Simulation summary

low-density amorphous structure of InGaZnO₄ at 5.53 grams per cubic centimetre, O atom (bonded to 1 In and 2 Ga; 2.83 Å from the defect) at an O vacancy (charge +2; the missing O was bonded to 2 In and 1 Ga; nearest metals In at 2.1 Å, In at 2.5 Å, Ga at 2.6 Å, Ga at 3.2 Å and Zn at 3.6 Å) by LAK on r2SCAN geometries (remark: such values missed their lab check; a learned potential made the glass; includes a lasting rearrangement of the glass) => quadrupole coupling C_Q of ¹⁷O 5.03 MHz